Computed values

low-density amorphous InGaZnO4 (5.24 g/cm³), O atom (bonded to 2 In and 1 Zn; 3.68 Å from the defect) at an O vacancy holding one H (charge -1; as H on metal; the missing O was bonded to 2 Ga and 1 Zn; nearest metals Ga at 1.4 Å, Ga at 1.4 Å, Zn at 1.9 Å, Ga at 3.8 Å and In at 3.8 Å) | HSE06 on r2SCAN geometries (remark: such values missed their lab check; a learned potential made the glass; metals trap two of the electrons, and in HSE06 such forms are almost never as stable as charge +1) | ¹⁷O quadrupolar coupling constant C_Q 4.81 MHz